Calculated properties

* Ag4Zn7Al4SnTe16 (P-4, #81): HSEsol volume per atom 29.7 A^3/atom
* LaMoO4Cl (P21/c, #14), substitutional F impurity at the O site: the study of a defect in HSE06 (on r²SCAN's structures) dopant donor level below the CBM (HSE06) 1.46 eV, HSE06-calculated depth ΔE of the deepest defect level from the closer of E_c and E_v 1.46 eV
* W2Re3O2N8H5 (Cm): r²SCAN+rVV10 bulk modulus 153 GPa
* Na3AgO (Pm-3m): HSE06 hybrid DFT computed E_g 0.49 eV
* KAgSc2V4O14 (Pc), (010) surface, slab: large: the study of adsorption in HSE06+D4 (starting from r²SCAN's structures) ΔE_ads(OH) at the HSE06-D4 level 1.39 eV
* CuInHfS4 (Imma, #74): HSE06 hybrid DFT computed E_g 1.26 eV
* BaSc3S4 (R-3m, #166), (01-18)-oriented surface: r2SCAN meta-GGA surface energy γ 0.55 J m-2
* RbAg2TaSe4 (I222, #23): r²SCAN+rVV10 computed E_g 0.67 eV
* ScHf3C4 (Pm-3m), (100) surface: DFT (PBEsol) surface energy γ 1.93 J m-2
* Ba3ScNbO6Br (P4/nmm, #129): r²SCAN+rVV10 (remark: the magnetic order is undecided) net magnetization 0.00 μB/atom
* CuGePSe (Pca21, #29): HSE06 hybrid DFT computed direct band gap 1.18 eV, computed band gap with SOC 0.99 eV
* Mg4ZnO5 (Cmmm), Al on Mg's site: a hydrogen-like model (on r²SCAN's band mass) (remark: a hydrogen-like estimate) HSE06-calculated depth ΔE of the deepest defect level from the closer of E_c and E_v 0.03 eV, aluminum donor binding energy below the conduction band edge with the HSE06 hybrid functional 0.03 eV